## bare (0001) β-Si₃N₄, surface Si atom (bonded to 3 N, and to Cl of the adsorbate; 0.3 Å below the adsorbate-free surface's top heavy atom; Si-N 1.60 to 1.77 Å, Si-adsorbate Cl 2.19 Å) beside intact adsorbed Si2Cl6, adsorption density 0.67 nm⁻²
r²SCAN on r²SCAN+rVV10 geometries results
remark: the surface is metastable, as it has a lower form; partly dissociated, with a bond stretched by over 18%; at best metastable, as a reacted form is lower
net Bader charge of the silicon atom in the ground state: 3.00 e
Bader charge of Si with the core hole (hole charge included): 2.82 e

## α-cristobalite SiO₂(101) surface with 4.9 single silanol groups per nm², Si atom (in C8H24GeO2SbSi2; bonded to 3 C and Sb; one of 2 alike) of the adsorbed product of the step O-Ge(OMe)3* + Sb(SiMe3)3 → O-Ge(OMe)2(Sb(SiMe3)2)* + SiMe3(OMe) (earlier: Ge(OMe)4 binds at O-H and loses OMe as MeOH), adsorption density 0.61 nm⁻²
r²SCAN on r²SCAN+rVV10 geometries results
remark: the product may have lower forms
net Bader charge of the silicon atom in the ground state: 2.29 e
full span of initial-state Si 2p3/2 XPS shifts within the set of like atoms (highest − lowest): 0.08 eV